crystal & space group & case & theory & remark & result & observed \\
\hline
Ta$_{3}$TiGe$_{2}$Si$_{6}$ & C2 & - & GGA-PBE & - & ΔH$_{mix}$ relative to Ti$_{2}$GeSi$_{3}$ (C2) and Ta$_{2}$GeSi$_{3}$ (C2) -6.288 meV atom⁻¹ & - \\
C49 TiSi2 & Cmcm & (001) surface, 3.6 Å film & GGA-PBEsol & - & electronic density of states near the Fermi level (within about 0.2 eV) 0.737 states/eV per atom & - \\
MgAgSb (magnesium silver antimonide) & I$\bar{4}$m2 & tellurium atom occupying an antimony lattice site ($\mathrm{Te_{Sb}}$), biaxial ε$_{∥}$ = +1.2% on (001), doping level 1/8 & PBE+D3(BJ) & - & electronic density of states near the Fermi level (within about 0.4 eV) 0.175 states/eV per atom & - \\
Co2ZrSi2 & Fmmm & neutral Zr vacancy, under -1% of biaxial strain in the (110) plane (on the ordered crystal's own axes), 25-atom cell & GGA-PBE & - & electronic density of states near the Fermi level (within about 0.4 eV) 0.566 states/eV per atom & - \\
(110)-oriented YScN$_{2}$ surface & P4/mmm & slab thickness = 21.3 Å & GGA-PBEsol & - & work function 3.28 eV & - \\
NiPtSi & P31m & arsenic atom occupying a silicon lattice site ($\mathrm{As_{Si}}$) (next to 6 Ni and 3 Pt), substituted fraction x = 1/9 & GGA-PBEsol & - & electronic density of states near the Fermi level (within about 0.4 eV) 0.243 states/eV per atom & - \\
InTe (indium monotelluride) & Fm$\bar{3}$m & (001)-oriented surface, slab thickness = 12.3 Å & GGA-PBEsol & - & electronic density of states near the Fermi level (within about 0.2 eV) 0.404 states/eV per atom & - \\
GeSb$_{2}$Se$_{4}$ & R3m & free-standing 2D crystal, 1-layer-thick film & DFT-LDA & - & cleaving energy 0.34 J/m^2 & - \\
Mg$_{4}$SiGe & R$\bar{3}$m & - & GGA-PBEsol & doubtful: the gap is so narrow that the bands may be crossed or inverted & calculated lowest direct bandgap 0.810 eV & - \\
(010)-oriented Zr$_{2}$NbCN$_{2}$ surface & Imm2 & slab thickness = 6.8 Å & DFT-LDA & - & electronic density of states near the Fermi level (within about 0.2 eV) 0.305 states/eV per atom & - \\
CoC$_{2}$N$_{2}$S$_{2}$ & C2/m & free-standing 2D crystal, 1-layer-thick film & r2SCAN+rVV10 & - & largest on-site spin moment 0.906 μ_B & - \\
Mo$_{2}$N (dimolybdenum nitride) & R$\bar{3}$m & (10$\bar{1}$1)-oriented surface, slab thickness = 7.4 Å & GGA-PBEsol & - & calculated bandgap 0.00 eV & bulk Mo2N (phase not stated): band gap 0 eV (a metal, no gap) \\
alpha-tin monoxide & - & neutral missing tin atom ($\mathrm{v_{Sn}}$), O-rich limit, 32-atom supercell & GGA-PBEsol & doubtful: it includes the strain energy of another functional's geometry & formation energy E$_{f}$ -0.23 eV & - \\
(11$\bar{2}$0)-oriented Mg$_{2}$CdZnO$_{4}$ surface & P3m1 & slab thickness = 5.1 Å & HSE06@PBE & - & VBM depth below vacuum 6.85 eV & - \\
Hf$_{3}$Zr$_{3}$CN$_{5}$ & P2/m & neutral missing zirconium atom ($\mathrm{v_{Zr}}$) (next to 6 N), supercell of 24 atoms & GGA-PBE & - & electronic density of states near the Fermi level (within about 0.4 eV) 0.210 states/eV per atom & - \\
RuO$_{2}$ (ruthenium(IV) oxide) & P4$_{2}$/mnm & neutral interstitial boron ($\mathrm{B_{i}}$), Ru-rich limit, 24-atom supercell & GGA-PBE & doubtful: it includes the strain energy of another functional's geometry & formation energy E$_{f}$ -1.09 eV & - \\
LaSi$_{2}$TaO$_{8}$ & I$\bar{4}$m2 & germanium atom occupying a silicon lattice site ($\mathrm{Ge_{Si}}$) (site 2 of 2), substituted fraction x = 1/6 & GGA-PBE & doubtful & substitution energy 3.32 eV & - \\
cubic indium nitride & - & germanium atom occupying a nitrogen lattice site ($\mathrm{Ge_{N}}$), substituted fraction x = 1/16 & r²SCAN & - & substitution energy 3.02 eV & - \\
MnZnS2 & - & (110) film, about 7 Å thick ({100} on the underlying cubic axes) & PBE+rVV10L & - & work function 4.22 eV & - \\
LaNi$_{2}$P$_{2}$ & I4/mmm & - & DFT-LDA & - & ΔH$_{f}$ -1.05 eV atom⁻¹ & - \\
SnS (tin monosulfide) & - & free-standing 2D crystal & GGA-PBE & - & unit-cell edge length a 4.090 Å; unit-cell edge length b 4.275 Å; average distance from each atom to its closest neighbor 2.588 Å; distance between the outermost atomic planes 2.852 Å; mean separation ⟨d⟩ between tin and its 3 closest neighbors 2.700 Å & - \\
NiCdSn$_{2}$ & P$\bar{3}$m1 & - & vdW-DF2 & - & ΔH$_{f}$ 0.04 eV atom⁻¹ & - \\
NiSi2 & Fm-3m & (110) surface, 7.7 Å film & DFT-LDA & - & work function 4.79 eV & NiSi2 (Fm-3m): work function 5.03 eV \\
Si$_{8}$C$_{7}$Ge & Pm & - & r²SCAN & - & electronic density of states near the Fermi level (within about 0.4 eV) 0.070 states/eV per atom & - \\